formula; case; method; remark; Pt 4f core-level shift relative to the same atom in the defect-free structure [eV]
monoclinic HfO2(010) between Pt(111) electrodes; "Pt atom (bonded to 1 H at 1.76 Å and 9 Pt at 2.73 to 2.86 Å; bonded to the added H; 2.0 Å into the electrode from the electrode's outer plane) at interstitial H (3.8 Å into the electrode from the electrode's outer plane) in a stack"; LAK ΔSCF on r2SCAN geometries; "atoms' shifts narrowly missed their lab check; one small model of the interface; a lower structure may be missing"; 0.13